Simulation summary

Task: estimate the HSE06 with spin-orbit coupling, on the junction's k-mesh result for defect chalcopyrite ZnGa2S4 [I-4].
Answer: calculated Eg of the junction material (with SOC) 3.57 eV

Task: estimate the HSE06 with spin-orbit coupling, on the junction's k-mesh result for GaS2 [P-1].
Answer: calculated Eg of the junction material (with SOC) 2.17 eV

Task: estimate the HSE06 with spin-orbit coupling, on the junction's k-mesh result for delafossite InCuO2 [R-3m].
Answer: calculated Eg of the junction material (with SOC) 1.68 eV

Q: What does HSE06 with spin-orbit coupling, on the junction's k-mesh give for MgGeP2 [I-42d]?
A: The calculated Eg of the junction material (with SOC) is 2.10 eV.

Q: What does HSE06 with spin-orbit coupling, on the junction's k-mesh give for In2CuSe3I [Cm]?
A: The calculated Eg of the junction material (with SOC) is 1.18 eV.

Q: What does HSE06 with spin-orbit coupling, on the junction's k-mesh give for InCuGeSe4 [I-4]?
A: The calculated Eg of the junction material (with SOC) is 1.63 eV.

Task: estimate the HSE06 with spin-orbit coupling, on the junction's k-mesh result for Ca3PN [Pm-3m].
Answer: calculated Eg of the junction material (with SOC) 1.61 eV

Q: What does HSE06 with spin-orbit coupling, on the junction's k-mesh give for Ca2NH [Fd-3m]?
A: The calculated Eg of the junction material (with SOC) is 2.44 eV.

Task: estimate the HSE06 with spin-orbit coupling, on the junction's k-mesh result for rutile SnO2 [P42/mnm].
Answer: calculated Eg of the junction material (with SOC) 2.84 eV

Q: What does HSE06 with spin-orbit coupling, on the junction's k-mesh give for BaS3 [Aea2]?
A: The calculated Eg of the junction material (with SOC) is 2.11 eV.

Q: What does HSE06 with spin-orbit coupling, on the junction's k-mesh give for CuRb2Br5 [I4mm]?
A: The calculated Eg of the junction material (with SOC) is 0.83 eV.

Q: What does HSE06 with spin-orbit coupling, on the junction's k-mesh give for BaCaSn [Pnma]?
A: The calculated Eg of the junction material (with SOC) is 0.57 eV.

Q: What does HSE06 with spin-orbit coupling, on the junction's k-mesh give for Cu3Mg2SbO6 [R-3c]?
A: The calculated Eg of the junction material (with SOC) is 2.50 eV.

Task: estimate the HSE06 with spin-orbit coupling, on the junction's k-mesh result for BaSe3 [Aea2].
Answer: calculated Eg of the junction material (with SOC) 1.33 eV

Task: estimate the HSE06 with spin-orbit coupling, on the junction's k-mesh result for InMg2CuS4 [I-42m].
Answer: calculated Eg of the junction material (with SOC) 2.39 eV

Task: estimate the HSE06 with spin-orbit coupling, on the junction's k-mesh result for Sr2Sn [Pnma].
Answer: calculated Eg of the junction material (with SOC) 0.57 eV

Task: estimate the HSE06 with spin-orbit coupling, on the junction's k-mesh result for Mg3MoN4 [Pmn21].
Answer: calculated Eg of the junction material (with SOC) 4.24 eV

Task: estimate the HSE06 with spin-orbit coupling, on the junction's k-mesh result for SnMg2SiN4 [Pmn2_1] (plane: (1 0 0), donors: 10, acceptors: 10, bias: 0.6, permittivity: 11.3).
Answer: calculated Eg of the junction material (with SOC) 3.06 eV

Q: What does HSE06 with spin-orbit coupling, on the junction's k-mesh give for K2SnS3 [P-1]?
A: The calculated Eg of the junction material (with SOC) is 3.38 eV.

Q: What does HSE06 with spin-orbit coupling, on the junction's k-mesh give for In2SeS2 [I41md]?
A: The calculated Eg of the junction material (with SOC) is 2.64 eV.

Task: estimate the HSE06 with spin-orbit coupling, on the junction's k-mesh result for CuRb3Te2 [R-3c].
Answer: calculated Eg of the junction material (with SOC) 2.62 eV

Q: What does HSE06 with spin-orbit coupling, on the junction's k-mesh give for AlSiP [R3m]?
A: The calculated Eg of the junction material (with SOC) is 1.73 eV.

Task: estimate the HSE06 with spin-orbit coupling, on the junction's k-mesh result for AgCuInGaTe4 [I-4].
Answer: calculated Eg of the junction material (with SOC) 0.81 eV

Q: What does HSE06 with spin-orbit coupling, on the junction's k-mesh give for InGeSe [R-3m]?
A: The calculated Eg of the junction material (with SOC) is 0.76 eV.